Simulation summary

At the r2SCAN+rVV10 on r2SCAN geometries level, (001) cleavage with O replacing Si atoms at the fracture plane in MoSi₂ (No. 139) (C11b structure, 2.44 O per nm² or 1 per 4 primitive cells of the plane, charge-neutral cell, cleaved between atomic planes 1.33 Å apart, Si-terminated on both sides) (remark: not checked against measurements) shows a change in the relaxed work of separation per O atom (its segregation energy from the crystal to the new surface, negative if it embrittles) of -4.68 eV, a relative change in the relaxed work of separation (from the pure crystal's) of -33.4 % and a relaxed work of separation (both faces together) of 3.65 J/m².
At the r2SCAN+rVV10 on rescaled PBEsol geometries level, cleavage through a sheet of interstitial O in the (0001) plane of Co (P63/mmc) (4.78 O per nm² or 1 per 4 primitive cells of the plane, neutral cell, cut between atomic planes 1.98 Å apart) (remark: not checked against measurements) shows a change in the relaxed work of separation per O atom (its segregation energy from the crystal to the new surface, negative if it embrittles) of -2.61 eV, a relative change in the relaxed work of separation (from the pure crystal's) of -39.1 % and a relaxed work of separation (both faces together) of 3.09 J/m².